DFT results

Crystal, Symmetry, Functional, Result
CsCuZn₂Cl₆, #15, r2SCAN+rVV10, electron effective mass in a direction tilted 29 degrees from the perpendicular to the ab plane 0.43 m₀; electron mass 5° off the [101̄] direction 0.52 m₀; b-axis electron effective mass 0.58 m₀
K₃Cr(OH)₆, #167, r2SCAN+U, electron mass m* in the basal (ab) plane 0.62 m₀; electron m* (∥ c) 0.53 m₀
Pa2H4Te3, C2/m, r²SCAN, electron effective mass in a direction tilted 10 degrees from the perpendicular to the ab plane 6.2 m₀; electron effective mass me* at 10° from a 7.9 m₀; b-axis electron effective mass 9.4 m₀
Sr2LaGaSe5, Cmc21, r2SCAN+rVV10, electron effective mass along [100] 0.15 m₀; electron m* (∥ c) 0.30 m₀; b-axis electron effective mass 0.76 m₀
Ba2Zn2B6O13, P-1, r²SCAN, electron effective mass in a direction tilted 3 degrees from the perpendicular to the ab plane 0.46 m₀; effective mass of electrons at an angle of 14° to the crystallographic b axis 0.71 m₀; electron effective mass me* at 16° from a 0.75 m₀
C₇H₉NO, #7, r2SCAN+rVV10, electron effective mass at 8° from the normal to the bc plane 3.2 m₀; electron mass 8° off the c-axis 5.1 m₀; b-axis electron effective mass 5.2 m₀
ZrS₂Br₁₂, #166, r2SCAN+rVV10, electron mass m* in the basal (ab) plane 0.31 m₀; electron m* (∥ c) 1.1 m₀
C20H22CuO4, P-1, r2SCAN+rVV10, electron mass 4° off the [11̄0] direction 32 m₀
BaFeRhO₆, #149, r2SCAN+U, electron mass m* in the basal (ab) plane 18 m₀
Ba₂Sr₃Nb₁₀O₃₀, #1, r²SCAN, electron effective mass along [100] 0.51 m₀; [011]-direction electron mass 2.8 m₀
TlCeSiS₄, #2, r2SCAN+rVV10, [11̄0]-direction electron mass 37 m₀
Sr₅As₂OSe, #36, r2SCAN+rVV10, electron m* (∥ c) 0.28 m₀; b-axis electron effective mass 0.28 m₀; electron effective mass along [100] 0.36 m₀
KCdVBr₆, #15, r2SCAN+U+rVV10, electron effective mass along [100] 5.3 m₀
InF₃, #62, r²SCAN, electron effective mass along [100] 0.50 m₀; b-axis electron effective mass 0.51 m₀; electron m* (∥ c) 0.52 m₀
CrV₂O₄, #88, r2SCAN+U, electron mass m* in the basal (ab) plane 6.5 m₀; electron m* (∥ c) 2.8 m₀
C₂₀H₂₈N₂O₁₀, #2, r2SCAN+rVV10, electron effective mass me* at 15° from a 4.3 m₀; electron mass 7° off the [110] direction 7.5 m₀
Ba₄SrTe₅, #166, r2SCAN+rVV10, electron mass m* in the basal (ab) plane 0.38 m₀; electron m* (∥ c) 0.40 m₀
RbLiNpCl₆, #163, r2SCAN+rVV10, electron mass m* in the basal (ab) plane 40 m₀
C₅H₅CoN₂S₂, #14, r2SCAN+rVV10, electron mass 6° off the c-axis 2.3 m₀; electron effective mass at 6° from the normal to the bc plane 14 m₀; b-axis electron effective mass 25 m₀
CsKGeBr4, I4mm, r2SCAN+rVV10, electron mass m* in the basal (ab) plane 0.17 m₀; electron m* (∥ c) 10 m₀
C₁₂H₁₂CdO₆, #20, r2SCAN+rVV10, electron effective mass along [100] 2.0 m₀; electron m* (∥ c) 2.5 m₀; b-axis electron effective mass 46 m₀
CeSF, #129, r²SCAN, electron mass m* in the basal (ab) plane 0.30 m₀; electron m* (∥ c) 1.2 m₀
KCaCuCl₄, #11, r2SCAN+rVV10, electron mass 2° off the c-axis 0.41 m₀; b-axis electron effective mass 0.46 m₀; electron effective mass at 2° from the normal to the bc plane 0.57 m₀
LaY₃Te₆, #11, r2SCAN+rVV10, b-axis electron effective mass 0.41 m₀; electron effective mass in a direction tilted 5 degrees from the perpendicular to the ab plane 1.1 m₀; electron effective mass me* at 5° from a 2.2 m₀